DFT results

At the r2SCAN level, Cu3In4 (space group I4/mmm) (-1.5% biaxial strain in the (100) plane) shows a volume of 19 Å³/atom.
According to r2SCAN+rVV10, ScSbSe₂Te (space group R3m, #160) (+2.25% uniaxial strain parallel to [11̄00]) has a volume of 28 Å³/atom.